Within r²SCAN, orthorhombic Sr₂RhAuIn₄ (Amm2, #38) is found to have a mean Bader atomic volume of strontium of 19.8 Å^3, a mean Bader atomic volume of rhodium of 25.0 Å^3, a mean Bader atomic volume of gold of 28.4 Å^3 and a mean Bader atomic volume of indium of 26.7 Å^3.
Within r2SCAN+U, Be3Fe4Si3O12Se (P2) is found to have a mean Bader atomic volume of beryllium of 1.4 Å^3, a mean Bader atomic volume of iron of 12.5 Å^3, a mean Bader atomic volume of silicon of 2.8 Å^3, a mean Bader atomic volume of oxygen of 15.3 Å^3 and a mean Bader atomic volume of selenium of 36.3 Å^3.
orthorhombic YMg₁₄Cu (Amm2, #38) was studied in r²SCAN, where its mean Bader atomic volume of yttrium equals 21.5 Å^3, its mean Bader atomic volume of magnesium equals 19.2 Å^3 and its mean Bader atomic volume of copper equals 46.6 Å^3.
tetragonal RhPtGa₄ (P4/mmm, #123) was studied in r²SCAN, where its mean Bader atomic volume of rhodium equals 20.6 Å^3, its mean Bader atomic volume of platinum equals 23.8 Å^3 and its mean Bader atomic volume of gallium equals 14.5 Å^3.